r²SCAN run on CsAgMgTe2 in I-4m2, on the lattice of CsAgCdTe2 finished: mean nearest-neighbor separation = 3.097 Å, ⟨d⟩ from the Mg site to its 8 NNs = 3.073 Å
r²SCAN run on Ag1 Br6 Fr2 Lu1 in Fm3̄m, No. 225, +1.5% uniaxial deformation along [110] finished: static εr = 9.2
HSEsol+SOC run on L21 Rh₂CuSn finished: calculated band-gap energy = 0.00 eV
PBEsol run on Mg1 Se7 Zn6 in R3m, No. 160 finished: formation energy from the elements = -0.74 eV atom⁻¹
PET-OMat-S (machine-learned potential) run on In3AlP4 in I-42m, on the lattice of In3AlAs4 (remark: without LO-TO splitting) finished: maximum zone-center phonon frequency (no LO-TO splitting) = 335 cm⁻¹
HSE06 run on Cd1 Fr2 H4 in I4/mmm, No. 139 finished: unit-cell parameter a = 4.486 Å, c lattice constant = 15.16 Å, density = 6.122 g/cm³, mean nearest-neighbor separation = 2.355 Å, shortest H–neighbor distance in the first coordination shell = 1.927 Å, longest H–X distance (X = first-shell neighbor) = 2.243 Å
PBEsol run on C1 Cu1 Ta1 Ti1 in R3m, No. 160 finished: directionally averaged resistivity–mean free path product = 24.19 10⁻¹⁶ Ω m², basal-plane resistivity scaling figure of merit (ρ0λ) = 21.27 10⁻¹⁶ Ω m², c-axis resistivity scaling figure of merit (ρ0λ) = 33.32 10⁻¹⁶ Ω m², Poisson's ratio (Hill) = 0.379
mBEEF run on SnPtO4 in Cmmm finished: V/N = 11.5 Å^3/atom